{"compound": "Cs2NiTe2", "space_group": "Cmmm", "method": "r2SCAN+rVV10", "formation energy [eV atom⁻¹]": -0.8}
{"compound": "Sn2Nb2O7", "space_group": "P2_1", "system": "(001) facet", "method": "r2SCAN+rVV10", "IP [eV]": 5.5}
{"compound": "Ca8Pd7ThF48", "space_group": "R-3", "method": "r²SCAN", "calculated bandgap [eV]": 2.4}
{"compound": "InAlP2", "space_group": "Pna2_1", "method": "HSEsol", "net magnetic moment μ [μB/atom]": 0.0}
{"compound": "Al3SbTe2Se", "space_group": "Pc", "method": "HSE", "calculated bandgap [eV]": 2.4}
{"compound": "Ti4SnO10", "space_group": "P-1", "method": "r²SCAN", "calculated bandgap [eV]": 2.3}
{"compound": "Au2Zn", "space_group": "P-3m1", "method": "r²SCAN", "mean atomic volume [Å³ per atom]": 17}
{"compound": "La2HfTaO7F", "space_group": "P-1", "system": "(010) facet, against: GaN", "method": "r²SCAN", "ionization potential (semilocal DFT) [eV]": 7.11, "electron affinity (semilocal DFT) [eV]": 2.42}
{"compound": "K2CdGeSe4", "space_group": "I-42m", "method": "r2SCAN+rVV10", "D_calc [g/cc]": 4.47, "E_hull (compound itself excluded from the hull) [meV/atom]": -26, "cohesive energy of the solid [eV atom⁻¹]": 3.22}
{"compound": "Ca4Al2Sb2Se3", "space_group": "R-3m", "method": "r2SCANh", "formation energy [eV atom⁻¹]": -1.5}
{"compound": "Cu2HgSnTe3Se", "space_group": "Cm", "method": "r2SCAN+rVV10", "net magnetic moment μ [μB/atom]": 0.0}
{"compound": "La2ThScNi2", "space_group": "Pmm2", "method": "r²SCAN", "D_calc [g/cc]": 6.99, "E_hull (compound itself excluded from the hull) [meV/atom]": 158, "cohesive energy of the solid [eV atom⁻¹]": 4.65, "N(E_F) [per eV per atom]": 0.92}
{"compound": "Sc2Ti2N3", "space_group": "R-3m", "method": "LDA", "net magnetic moment μ [μB/atom]": 0.0}
{"compound": "BeAl7Ta16O48", "space_group": "Amm2", "method": "r²SCAN", "net magnetic moment μ [μB/atom]": 0.0}
{"compound": "Th2HSe", "space_group": "P4/nmm", "method": "r²SCAN", "formation energy [eV atom⁻¹]": -1.0}
{"compound": "zirconium(IV) nitride (Zr3N4)", "space_group": "Cmmm", "system": "(201) facet", "method": "r²SCAN", "adsorption energy of intact NH3 (r²SCAN) [eV]": -1.20}
{"compound": "Sr4LaAsSe4", "space_group": "P4_2/m", "method": "r2SCAN+rVV10", "net magnetic moment μ [μB/atom]": 0.0}
{"compound": "NaZn3GaS5", "space_group": "P2_13", "method": "HSE", "calculated bandgap [eV]": 3.3}
{"compound": "LiPtRhO4", "space_group": "P2/m", "method": "r²SCAN", "mean atomic volume [Å³ per atom]": 12}
{"compound": "titanium disulfide (TiS2)", "space_group": "Pnma", "method": "r2SCAN+rVV10", "shear modulus of elasticity [GPa]": 35, "Young's modulus of elasticity [GPa]": 83}
{"compound": "BaIrO4", "space_group": "P-1", "system": "(11-1) facet", "method": "r²SCAN", "surface energy per unit area [J/m²]": 0.4}
{"compound": "BaS2", "space_group": "P63/mmc", "method": "HSE06+D3", "formation energy [eV atom⁻¹]": -1.5}
{"compound": "K2Pb2O3", "space_group": "I213", "method": "r2SCAN+rVV10", "calculated bandgap [eV]": 1.9}
{"compound": "Ba4GeP4", "space_group": "P-43n", "method": "r²SCAN", "net magnetic moment μ [μB/atom]": 0.0}